Computed values

clean Ir(111) surface, Si atom (in a molecule with no bond to the surface; bonded to N and 3 C; one of 2 alike) of intact adsorbed SiMe3(NHSiMe3), coverage 0.98 per nm² / PBEsol ΔSCF on r2SCAN+rVV10 geometries (remark: its lab check passed, but had no case like this; at best metastable, as a reacted form is lower) / core-level Si 2p3/2 binding energy (from the Fermi level, calibrated to one measured line) 99.65 eV
α-cristobalite SiO$_2$(101) with 4.9 Q³ silanols/nm², Si atom (in C8H24GeO2SbSi2; bonded to 3 C and Sb; one of 2 alike) of the adsorbed product of the step O-Ge(OMe)3* + Sb(SiMe3)3 → O-Ge(OMe)2(Sb(SiMe3)2)* + SiMe3(OMe) (earlier: Ge(OMe)4 binds at O-H and loses OMe as MeOH), coverage 0.61 per nm² / r2SCAN ΔSCF on r2SCAN+rVV10 geometries (remark: its lab check passed, but had no case like this; the product may have lower forms; less sure, as electrons probably drifted into a level that the hole pulls down) / core-level Si 2p3/2 binding energy (from the vacuum level of the adsorbate-free surface, calibrated to one measured line) 105.86 eV / core-level Si 2p3/2 binding-energy shift (relative to the substrate's own line) -2.79 eV / final-state (screening) part of the Si 2p3/2 shift (relative to the substrate's own line) -1.13 eV
clean β-Si$_3$N$_4$(0001) surface, surface Si atom (bonded to 3 N, and to C of the adsorbate; 0.2 Å below the adsorbate-free surface's top heavy atom) beside reacted SiHMe3 (split into C2H7Si (on N and Si) and CH3 (on Si)), coverage 0.67 per nm² / r2SCAN ΔSCF on r2SCAN+rVV10 geometries (remark: its lab check passed, but had no case like this; the surface is metastable, as it has a lower form; other products may be lower) / core-level Si 2p3/2 binding energy (from the vacuum level of the adsorbate-free surface, calibrated to one measured line) 107.14 eV / core-level Si 2p3/2 binding-energy shift (relative to the substrate's own line) 0.33 eV / initial-state part of the Si 2p3/2 shift (relative to the substrate's own line) 0.25 eV / final-state (screening) part of the Si 2p3/2 shift (relative to the substrate's own line) 0.08 eV
bare ($\bar{1}$11) surface of monoclinic ZrO$_2$, Si atom (in Cl3Si; bonded to 3 Cl, and to Zr of the surface) of the adsorbed product of the step SiCl3* → SiCl2* + Cl* (earlier: Si2Cl6 dissociates at its bond to SiCl3; SiCl3 = trichlorosilyl), coverage 0.75 per nm² / HSE06 ΔSCF on r2SCAN+rVV10 geometries (remark: its lab check passed, but had no case like this; the product may have lower forms) / core-level Si 2p3/2 binding energy (from the vacuum level of the adsorbate-free surface, calibrated to one measured line) 106.56 eV
2×1-reconstructed Si(100) slab with both atoms of every dimer singly F-terminated, surface Si atom (bonded to F and 2 Si, and to O of the adsorbate; 1.4 Å below the adsorbate-free surface's top heavy atom) beside reacted CO2 (inserted into a surface Si-Si bond), coverage 0.85 per nm² / HSE06 ΔSCF on r2SCAN+rVV10 geometries (remark: other products may be lower) / core-level Si 2p3/2 binding energy (from the vacuum level of the adsorbate-free surface, calibrated to one measured line) 107.75 eV / core-level Si 2p3/2 binding-energy shift (relative to the substrate's own line) 2.03 eV
bare Rh(111), Si atom (bonded to O and 3 C) of intact adsorbed SiMe3(OH), coverage 1.01 per nm² / r2SCAN ΔSCF on r2SCAN+rVV10 geometries (remark: its lab check passed, but had no case like this; the hole is probably overscreened in this small cell) / core-level Si 2p3/2 binding energy (from the Fermi level, calibrated to one measured line) 101.13 eV
bare anatase TiO2(101), Si atom (in Cl3Si; bonded to 3 Cl, and to O of the surface) of reacted SiCl4 (split into Cl3Si (on O and Ti) and Cl (on Ti)), coverage 0.86 per nm² / PBEsol ΔSCF on r2SCAN+rVV10 geometries (remark: its lab check passed, but had no case like this; other products may be lower) / core-level Si 2p3/2 binding energy (from the vacuum level of the adsorbate-free surface, calibrated to one measured line) 108.57 eV
(100)-oriented Si$_{0.5}$Ge$_{0.5}$ in the 2×1 dimer reconstruction with one chemisorbed H at every dimer atom, surface Si atom (bonded to 2 Si and Ge, and to Zn of the adsorbate; level with the adsorbate-free surface's top heavy atom) beside the adsorbed product of the step Si-H* + ZnEt2 → Si-ZnEt* + C2H6, coverage 0.82 per nm² / HSE06 ΔSCF on r2SCAN+rVV10 geometries (remark: its lab check passed, but had no case like this; one random arrangement of the alloy; the product may have lower forms) / core-level Si 2p3/2 binding energy (from the vacuum level of the adsorbate-free surface, calibrated to one measured line) 103.77 eV / core-level Si 2p3/2 binding-energy shift (relative to the substrate's own line) -0.23 eV
bare CoSi2(111), ending in a Si-Co-Si trilayer, surface Si atom (bonded to 3 Co and 3 Si, and to N of the adsorbate; 0.1 Å below the adsorbate-free surface's top heavy atom) beside intact adsorbed benzotriazole, coverage 0.91 per nm² / RPBE ΔSCF on r2SCAN+rVV10 geometries (remark: its lab check passed, but had no case like this) / core-level Si 2p3/2 binding energy (from the Fermi level, calibrated to one measured line) 99.77 eV / core-level Si 2p3/2 binding-energy shift (relative to the substrate's own line) 0.28 eV
bare 4H-SiC(11$\bar{2}$0), surface Si atom (bonded to 3 C, and to Cl of the adsorbate; 0.2 Å below the adsorbate-free surface's top heavy atom; one of 2 alike) beside reacted BCl3 (split into BCl2 (on C and Si) and Cl (on Si)), coverage 0.93 per nm² / HSE06 ΔSCF on r2SCAN+rVV10 geometries (remark: its lab check passed, but had no case like this; other products may be lower) / core-level Si 2p3/2 binding energy (from the vacuum level of the adsorbate-free surface, calibrated to one measured line) 105.93 eV / core-level Si 2p3/2 binding-energy shift (relative to the substrate's own line) 0.36 eV
bare amorphous HfO2, Si atom (in C3H9Si; bonded to 3 C, and to O of the surface) of reacted SiMe3Cl (split into C3H9Si (on O) and Cl (on Hf)), coverage 0.84 per nm² / PBEsol ΔSCF on r2SCAN+rVV10 geometries (remark: its lab check passed, but had no case like this; one small patch, and a learned potential made the glass; other products may be lower) / core-level Si 2p3/2 binding energy (from the vacuum level of the adsorbate-free surface, calibrated to one measured line) 105.92 eV